Calculated properties

[r2SCAN+rVV10] a-Si3N4 surface bearing 4.3 NH2 groups and 4.3 NH groups per nm², (benzene)(1,3-cyclohexadiene)ruthenium adsorbed on a full inhibitor layer of acetylacetone (enol) (bound by Hacac + NH2* → C5H7O2* + NH3; 3.4 per nm²), less one molecule per cell,, 1.16 nm² cell (remark: not checked against measurements; one patch of a glass that a learned potential made; the slab has a lower form): molecular adsorption energy, E(surface + molecule) − E(surface) − E(molecule) = -0.69 eV
[r2SCAN+rVV10] clean W(110), (cyclopentadienyl)tris(dimethylamido)hafnium adsorbed on a full inhibitor layer of CF3COOH (bound by CF3COOH → C2OF3* + O* + ½ H2; 3.4 per nm²), 1.48 nm² cell (remark: not checked against measurements; the adsorbed precursor is ionized, so this holds only at about one per cell): molecular adsorption energy, E(surface + molecule) − E(surface) − E(molecule) = -1.31 eV
[HSE06-D3(BJ)//r2SCAN+rVV10] amorphous SiO2 with 4.1 OH per nm², bis(ethylbenzene)molybdenum adsorbed on a full inhibitor layer of bis(dimethylamino)dimethylsilane (bound by SiMe2(NMe2)2 + H* → SiC4H12N* + C2H7N; 2.1 per nm²), less one molecule per cell,, 1.45 nm² cell (remark: not checked against measurements; one patch of a glass that a learned potential made; the reference layer relaxed to a lower form; the slab has a lower form): molecular adsorption energy, E(surface + molecule) − E(surface) − E(molecule) = -1.03 eV
[r2SCAN+rVV10] bare Ru(0001), bis(cyclopentadienyl)ruthenium adsorbed on a full inhibitor layer of butanethiol (bound by BuSH → C4H9S* + ½ H2; 5.7 per nm²), 1.57 nm² cell (remark: not checked against measurements): molecular adsorption energy, E(surface + molecule) − E(surface) − E(molecule) = -0.52 eV